DFT results

ordered Si0.5Ge0.25Sn0.25 [P-4m2], -1% isotropic strain within the (110) plane by DFT (LDA) (remark: doubtful: the gap is so narrow that the bands may be crossed or inverted) → calculated band gap E_g 0.1 eV
Y2GaInN4 [R3m] by DFT-PBEsol → calculated band gap E_g 1.0 eV
Ba3GeO5 [I4/mcm], +1.5% isotropic strain within the (001) plane by HSE06@PBE → calculated band gap E_g 4.4 eV
ordered Mg2Si0.5Ge0.5 [R-3m], +1.6% isotropic strain within the (0001) plane by GW (G₀W₀@PBE) → calculated band gap E_g 0.4 eV
bismuth telluride (Bi2Te3) [R-3m] by HSE06@PBE → calculated band gap E_g 0.5 eV; vs expt.: band gap 0.15 eV (tellurobismuthite)
SrFeO2 [P4/mmm], FM state by DFT (LDA) → calculated band gap E_g 0.0 eV
WNbSi4 [P4/mmm] by r2SCAN+rVV10 → calculated band gap E_g 0.0 eV
Ge5Si9 [R3m], -1.5% isotropic strain within the (10-10) plane by GFN1-xTB (tight binding) → calculated band gap E_g 0.2 eV
CdMg2Bi2 [P-3m1] by PBE+D3 → calculated band gap E_g 0.0 eV
LiCoO2 [P4/mmm] by DFT-PBEsol → calculated band gap E_g 0.0 eV
ScGa2AlN4 [P-42m] by HSEsol → calculated band gap E_g 3.8 eV
WMoSe2Te2 [P-6m2], +1.2% isotropic strain within the (0001) plane by HSE06@PBE (remark: doubtful: the step to a band edge, which was taken from another method's bands, may not hold here) → calculated band gap E_g 0.9 eV
ZnGeTi2O6 [R3] by DFT-PBE → calculated band gap E_g 1.6 eV
ordered WS0.75Se1.25 [P3m1], P3m1-ordered, unlike-pair fraction 10% by DFT (LDA) → calculated band gap E_g 0.7 eV
Ge2Bi2Te5 [Cm], +3% isotropic strain within the (010) plane by GLLB-SC → calculated band gap E_g 0.8 eV
GaAl5P6 [Cm], uniaxial [010] strain of -0.8% by HSE06@PBE → calculated band gap E_g 2.2 eV